Computed values

the lutetium gold germanide LuAuGe (space group P63mc, #186) (using the ScAuGe cell parameters) was studied in PBE (remark: doubtful), where its DOS within ~0.2 eV of E_F equals 0.151 states/eV per atom.
the titanium vanadium silicide TiVSi4 (space group Amm2, #38) (under biaxial strain of +2.4% in the (010) plane, other dimensions fixed) was studied in r2SCAN, where its DOS within ~0.2 eV of E_F equals 0.452 states/eV per atom.
In (space group Pm-3m, #221) was studied in PBE+SOC, where its DOS within ~0.2 eV of E_F equals 0.532 states/eV per atom and its average electron speed at the Fermi level equals 13.30 10⁵ m/s.
Within PBE, TaWRu (space group P3m1) is found to have a DOS within ~0.2 eV of E_F of 0.978 states/eV per atom and an average electron speed at the Fermi level of 4.367 10⁵ m/s.
Within LAK, the tantalum niobium vanadium nitride Ta2Nb2VN5 (space group C2/m, #12) (pressurized to 9 GPa) is found to have a DOS within ~0.2 eV of E_F of 0.422 states/eV per atom.
Ti2MnFe (space group P4/mmm) was studied in PBE, where its DOS within ~0.2 eV of E_F equals 0.623 states/eV per atom, its average electron speed at the Fermi level equals 3.903 10⁵ m/s, its degree of spin polarisation around E_F equals -45.37 % and its largest on-site spin moment equals 0.745 Bohr magnetons.
Within rSCAN, CdSiO2 (space group P-6m2) is found to have a DOS within ~0.2 eV of E_F of 0.046 states/eV per atom.
Within r2SCAN, cubic perovskite BaMoO3 is found to have a DOS within ~0.2 eV of E_F of 0.384 states/eV per atom, a Hill-averaged shear modulus G_H of 101.1 GPa, an aggregate Young's modulus Y (VRH) of 258.3 GPa, a C11 of 345.7 GPa, a C12 of 118.2 GPa and a C44 of 93.39 GPa. Experimentally, BaMoO3 (Pm-3m) has a shear modulus of 94 GPa (cubic perovskite).
Within AM05, ordered Zr0.4Ti0.6N (space group R-3m, #166) ((0001) biaxial strain, ε = +0.5%) is found to have a DOS within ~0.2 eV of E_F of 0.387 states/eV per atom, a strain energy of 0.802 meV atom⁻¹ and an average of the two in-plane principal stresses (tension taken as positive) of 2.393 GPa.
Within WC, the copper gallium oxide CuGaO2 (space group R3m, #160) (pressurized to 1.5 GPa) is found to have a DOS within ~0.2 eV of E_F of 0.350 states/eV per atom and an average electron speed at the Fermi level of 1.840 10⁵ m/s.
Within WC, VMoGeSi3 (space group Amm2, #38) (pressurized to 4.5 GPa) is found to have a DOS within ~0.2 eV of E_F of 0.364 states/eV per atom.
Within r2SCAN+rVV10, the lead aluminum tin oxide PbAl2SnO6 (space group Fm-3m, #225) is found to have a DOS within ~0.2 eV of E_F of 0.400 states/eV per atom.
Within PBEsol, a sheet of Ga2Te3 (on the lattice of In2Te3) is found to have a DOS within ~0.2 eV of E_F of 0.728 states/eV per atom.
Within PBEsol, the strontium copper oxide Sr2CuO4 (space group I4/mmm, #139) (remark: doubtful) is found to have a DOS within ~0.2 eV of E_F of 0.338 states/eV per atom.
Within AM05, the strontium calcium ruthenium oxide SrCaRu2O6 (space group Amm2, #38) is found to have a DOS within ~0.2 eV of E_F of 0.675 states/eV per atom and a largest on-site spin moment of 0.000 Bohr magnetons.
W3SiC4 (space group P-43m) was studied in PBEsol, where its DOS within ~0.2 eV of E_F equals 0.495 states/eV per atom.